## ordered BeI1.25Br0.75 (P1), pressure: 1.5 GPa
r²SCAN+D3(BJ) results
remark: doubtful
harmonic average of the effective mass of holes over crystal directions: 1.809 m_e

## In4N3As (Pmm2), pressure: 20 GPa
PET-OMat-S (machine-learned potential) results
V/N: 16.1 Å³ per atom

## Cd5ZnS5Se (P2), +3% uniaxial strain along [001]
HSE06@PBE results
theoretical lowest direct band-gap energy E_dir: 1.886 eV

## titanium tantalum carbide (TiTa5C6) (P-3m1)
PET-OMAD-S (machine-learned potential) results
incompressibility: 293 GPa